* ScIn(BO3)2 in R-3: G₀W₀@r2SCAN (with r2SCAN's spin-orbit coupling added) calculated min. direct gap (G0W0, incl. SOC) 7.14 eV, calculated minimum direct gap minus fundamental gap from G0W0 with spin-orbit coupling 0.32 eV
* hexagonal zinc metatitanate: G₀W₀@r2SCAN (with r2SCAN's spin-orbit coupling added) calculated min. direct gap (G0W0, incl. SOC) 5.18 eV, calculated minimum direct gap minus fundamental gap from G0W0 with spin-orbit coupling 0.02 eV
* bismuth scandium oxide (BiScO4) in P2/c, #13: G₀W₀@r2SCAN (with r2SCAN's spin-orbit coupling added) calculated min. direct gap (G0W0, incl. SOC) 3.04 eV, calculated minimum direct gap minus fundamental gap from G0W0 with spin-orbit coupling 0.06 eV
* ordered In0.5Al0.5P in P-4m2, #115: G₀W₀@r2SCAN (with r2SCAN's spin-orbit coupling added) calculated min. direct gap (G0W0, incl. SOC) 2.60 eV, calculated minimum direct gap minus fundamental gap from G0W0 with spin-orbit coupling 0.20 eV
* cation-ordered wurtzite Zn3WN4: G₀W₀@r2SCAN (with r2SCAN's spin-orbit coupling added) calculated min. direct gap (G0W0, incl. SOC) 4.00 eV, calculated minimum direct gap minus fundamental gap from G0W0 with spin-orbit coupling 0.22 eV
* KNbO(P2O7) in P21/c, #14: G₀W₀@r2SCAN (with r2SCAN's spin-orbit coupling added) calculated min. direct gap (G0W0, incl. SOC) 6.63 eV, calculated minimum direct gap minus fundamental gap from G0W0 with spin-orbit coupling 0.04 eV
* ordered In0.75Ga0.25N in Cm, #8: G₀W₀@r2SCAN (with r2SCAN's spin-orbit coupling added) calculated min. direct gap (G0W0, incl. SOC) 0.83 eV, calculated minimum direct gap minus fundamental gap from G0W0 with spin-orbit coupling 0.00 eV
* Li4CaP2 in R-3m: G₀W₀@r2SCAN calculated min. direct gap (G0W0, incl. SOC) 3.21 eV, calculated minimum direct gap minus fundamental gap from G0W0 with spin-orbit coupling 0.94 eV
* Ga2Ge2O7 in C2/c: G₀W₀@r2SCAN (with r2SCAN's spin-orbit coupling added) calculated min. direct gap (G0W0, incl. SOC) 5.73 eV, calculated minimum direct gap minus fundamental gap from G0W0 with spin-orbit coupling 0.00 eV
* zinc tin oxide (Zn2Sn3O8) in P4332, #212: G₀W₀@r2SCAN (with r2SCAN's spin-orbit coupling added) calculated min. direct gap (G0W0, incl. SOC) 4.09 eV, calculated minimum direct gap minus fundamental gap from G0W0 with spin-orbit coupling 0.11 eV
* cadmium zinc selenide (Cd2ZnSe3) in Imm2, #44: G₀W₀@r2SCAN (with r2SCAN's spin-orbit coupling added) calculated min. direct gap (G0W0, incl. SOC) 1.82 eV, calculated minimum direct gap minus fundamental gap from G0W0 with spin-orbit coupling 0.00 eV
* gallium aluminum nitride (GaAl2N3) in Cmc21, #36: G₀W₀@r2SCAN (with r2SCAN's spin-orbit coupling added) calculated min. direct gap (G0W0, incl. SOC) 5.36 eV, calculated minimum direct gap minus fundamental gap from G0W0 with spin-orbit coupling 0.00 eV